Si2CGe in P-4m2, no. 115, -1% uniaxial deformation along [100]
functional: PBEsol
lowest optical phonon at the zone centre (negative if imaginary): 72.26 cm⁻¹

Mn4Al3Ge in P4/mmm, no. 123
functional: PBEsol
transverse speed of sound in a polycrystal: 3.306 km/s
elastic Debye temperature: 478.1 K

V4Pd in Fmmm, no. 69
functional: PBEsol
formation energy: -0.1 eV/atom

Ba2N2F in C2/c, no. 15, (001) biaxial strain, ε = -1%
functional: rev-vdW-DF2
density of states within about 0.2 eV of the Fermi level: 0.358 states/eV per atom

Y6BiO12 in R-3, no. 148
functional: PBEsol
formation energy: -3.1 eV/atom

Sc3S4 in C2/m, no. 12
functional: optB88-vdW
density of states within about 0.4 eV of the Fermi level: 0.323 states/eV per atom

MgZn5S4Te2 in Cm, no. 8, with the lattice vectors of CdZn5S4Te2
functional: PBEsol
calculated smallest direct gap: 0.954 eV

ordered K0.5Na0.5AuTe in Amm2, no. 38
functional: r2SCAN+D3(BJ)
remark: without LO-TO splitting
highest zone-center phonon: 194 cm-1

Sc2S3 in C2/m, -0.75% uniaxial strain along [010]
functional: r2SCAN
lattice constant a: 13.85 Å
lattice constant b: 3.692 Å
lattice constant c: 8.626 Å
density: 2.905 g/cm³
mean distance to the nearest neighbour: 2.511 Å
shortest distance from Sc to its first shell of neighbours: 2.453 Å
expt.: unstrained Sc2S3 (Fddd): density 2.917 g/cm³ (x-ray)

Hg5SSe3Te in R3m
functional: PET-MAD-S 1.6 (machine-learned potential)
lowest optical phonon at the zone centre (negative if imaginary): 15.73 cm⁻¹

Sc2MgO4 in R3m, no. 160
functional: SCAN+rVV10
formation energy: -3.6 eV/atom

Mo6Ge2P in P-62m, no. 189
functional: r2SCAN
density of states within about 0.2 eV of the Fermi level: 0.714 states/eV per atom

VNb2TaC4 in Pmm2
functional: PBEsol
density: 9.203 g/cm³
mean distance to the nearest neighbour: 2.162 Å
lattice constant a: 3.098 Å
lattice constant b: 4.384 Å
lattice constant c: 6.188 Å
mean distance from the V site to its 6 nearest neighbours: 2.160 Å

BaIn2TeSe3 in C2, no. 5, (100) biaxial strain, ε = -2%
functional: rev-vdW-DF2
volume: 33 Å³/atom

Na2CaHfTe4 in P2/m, -2.4% biaxial strain in the (001) plane, other dimensions held
functional: revTPSS
remark: doubtful: the gap is so narrow that the bands may be crossed or inverted
calculated band gap: 0.1 eV

ordered K0.5Rb1.5TlI3 in C2, no. 5
functional: PBEsol
calculated band gap: 3.2 eV